First-principles data

formula  functional  remark  Ta-N bond length in the transition state (breaking bond) [Å]  net adsorbate charge at the transition state from Bader analysis [e]  zero-point energy correction to the forward activation energy [eV]
Ta(CH$_{3}$)(NH)Cl* → Ta(CH$_{3}$)Cl* + NH* on the N-terminated ε-TaN(10$\bar{1}$1) surface  rev-vdW-DF2  the saddle has no imaginary mode on a rigid slab  3.21  -0.52  0.01